First-principles data

GdNiAl₄Ge₂ (No. 166), Sn substitutional on Ge, on 1 of 8 sublattice sites by SevenNet-l3i5 (machine-learned potential) -> substitution energy E_sub 0.70 eV
Ca₂GaAl (No. 63), Zn substitutional on Al, on 1 of 8 sublattice sites by DFT-r2SCAN -> near-Fermi-level density of states (DOS, window half-width ≈ 0.4 eV) 0.545 states/eV per atom